DFT results

Within rVV10, a two-dimensional structure of In₂SbBi (P4mm, tetragonal) (layer count 1) is found to have a work function of 4.81 eV.
A gallium atom occupying a germanium lattice site (GaGe) in a sheet of GeS₂ (Ga doping level: 25%) was studied in PBEsol+D3(BJ), where its work function equals 5.63 eV.
Within revPBE, InMg₅(101̄0) (P6̄2m, hexagonal) (19.2 Å thin film) is found to have a work function of 2.85 eV.
The (0001) surface of Cu3Sn (P63/mmc) (6.5 Å film) was studied in DFT-PBE, where its work function equals 4.51 eV.